Task: estimate the r²SCAN result for AgYbSi in P-62m, No. 189.
Answer: nearest-neighbour Ag–Si distance 2.68 angstrom and nearest-neighbour Yb–Si distance 2.95 angstrom

Task: estimate the r2SCAN+rVV10 result for Rb2Sb2Se3S in P1.
Answer: nearest-neighbour Sb–S distance 2.42 angstrom, nearest-neighbour Sb–Se distance 2.57 angstrom, nearest-neighbour Rb–Se distance 3.35 angstrom and nearest-neighbour Rb–S distance 3.36 angstrom